Benchmark for alpha-Fe

Lattice thermal conductivity at 300 K: expt.: 80 W/(m K) (thermal conductivity, ferrite); 81 W/(m K) (thermal conductivity, bcc, 293 K); 75.4 W/(m K) (thermal conductivity, 273 to 373 K) | calculated: r2SCAN meta-GGA 120 W/(m K)
Young's modulus: expt.: 211 GPa (ferrite (bcc), 293 K, dynamic technique); 211.4 GPa (bcc) | calculated: revPBE+D3 262 GPa; DFT-LDA 305.8 GPa; GGA-PBEsol 266.5 GPa; r²SCAN+rVV10 184 GPa; LAK 175.7 GPa; vdW-DF2 168 GPa; r2SCAN meta-GGA 177 GPa; r²SCAN+D4 181 GPa; BLYP 166.5 GPa; MACE-MPA-0 (machine-learned potential) 255.5 GPa; rSCAN 167.3 GPa; AM05 258.1 GPa; GGA-PBE 221.1 GPa; SevenNet-0 (machine-learned potential) 139.6 GPa
Transverse speed of sound: expt.: 3224 m/s, or 3.224 km/s (293 K, soft iron) | calculated: DFT-LDA 3.645 km/s; vdW-DF2 2.87 km/s; EAM (force field) 3.194 km/s; revPBE 3.01 km/s; GGA-PBE 3.207 km/s; PET-OMat-S (machine-learned potential) 3.162 km/s; r²SCAN+D4 2.92 km/s; r²SCAN+rVV10 2.95 km/s; revPBE+D3 3.47 km/s; GGA-PBEsol 3.467 km/s; SevenNet-0 (machine-learned potential) 2.627 km/s; r2SCAN meta-GGA 2.9 km/s; PBE+D3 3.44 km/s; MACE-MPA-0 (machine-learned potential) 3.563 km/s